According to r²SCAN+rVV10, the etch step (*N)2(*NH)HfF + HCl(g) → (*N)2HfClF···*NH2 (HCl adding across the Hf-N back bond (to *NH); Hf in place of the reacting Si atom; the site also has a dative bond to *NH) on β-Si₃N₄(0001) with surface group densities of 6.0 nm⁻² for NH₂ and 6.0 nm⁻² for NH (1.50 nm² cell) (remark: charges from the smooth valence density) has a total Bader charge of the atoms that came from the gas (after the step, with any gaseous product gone) of -0.24 e.